Relaxed structures from a DFT study of the reaction SiHCl3* → SiHCl2* + Cl* on Si-terminated C54-TiSi2(111) precovered with 5.9 I per nm²

They can include metastable forms and reference structures, such as a clean host or a free molecule. Learned potentials proposed many of the starting structures, and made any amorphous part.

A slab (I8Si48Ti24), relaxed in rev-vdW-DF2 with the first 30 atoms held:
80
Lattice="11.8869 0 0 -3.2621 11.4608 0 0 0 25" pbc="T T F"
Si 0.07 2.651 6
Si 6.014 2.651 6
Si 2.945 6.471 6
Si 8.889 6.471 6
Si -0.123 10.292 6
Si 5.82 10.292 6
Si 3.042 1.896 6.934
Si 8.986 1.896 6.934
Si -0.026 5.716 6.934
Si 5.917 5.716 6.934
Si 2.849 9.536 6.934
Si 8.792 9.536 6.934
Ti 5.072 0.384 7.256
Ti 11.016 0.384 7.256
Ti 2.004 4.204 7.256
Ti 7.947 4.204 7.256
Ti -1.065 8.024 7.256
Ti 4.879 8.024 7.256
Ti -0.968 3.448 8.19
Ti 4.975 3.448 8.19
Ti 1.907 7.269 8.19
Ti 7.85 7.269 8.19
Ti -1.162 11.089 8.19
Ti 4.782 11.089 8.19
Si 1.062 1.936 8.512
Si 7.005 1.936 8.512
Si 3.937 5.757 8.512
Si 9.88 5.757 8.512
Si 0.868 9.577 8.512
Si 6.812 9.577 8.512
Si 3.983 1.232 9.437
Si 9.896 1.196 9.433
Si 0.916 5.033 9.445
Si 6.816 5.029 9.438
Si -2.156 8.846 9.435
Si 3.78 8.877 9.432
Si 2.915 3.474 9.718
Si 8.829 3.458 9.713
Si -0.157 7.274 9.715
Si 5.761 7.304 9.741
Si 2.715 11.117 9.736
Si 8.632 11.095 9.712
Si -0.039 2.705 10.493
Si 2.829 6.508 10.516
Si 8.775 6.493 10.473
Si -0.212 10.379 10.507
Si 5.919 2.68 10.606
Si 5.756 10.299 10.651
Ti 7.947 1.136 11.102
Ti 1.978 1.182 11.082
Ti -1.083 4.972 11.081
Ti 4.857 4.973 11.129
Ti 1.78 8.799 11.091
Ti 7.809 8.761 11.097
Ti 10.897 0.307 11.996
Ti 4.963 0.495 11.985
Ti 1.862 4.243 11.951
Ti 7.857 4.168 11.98
Ti -1.132 8.041 11.971
Ti 4.837 8.117 12.031
Si 3.826 2.734 12.143
Si 3.631 10.345 12.134
Si 0.794 6.521 12.173
Si 9.855 2.655 12.253
Si 6.752 6.494 12.262
Si -2.209 10.326 12.258
Si 0.298 2.402 12.84
Si 9.078 6.332 12.815
Si 0.155 10.055 12.843
Si 3.111 6.435 12.86
Si 5.926 2.958 13.188
Si 5.622 10.76 13.26
I 6.008 7.598 14.647
I 9.01 3.56 14.669
I 8.715 11.092 14.701
I 1.113 11.348 14.829
I 1.372 3.712 14.851
I -1.388 7.412 14.867
I 5.304 3.5 15.627
I 4.95 11.224 15.679
